First-principles data

BaPd2SnSb (P4/nmm), neutral Ba vacancy, 30-atom cell by r2SCAN+SOC → density of states within about 0.4 eV of the Fermi level 0.528 states/eV per atom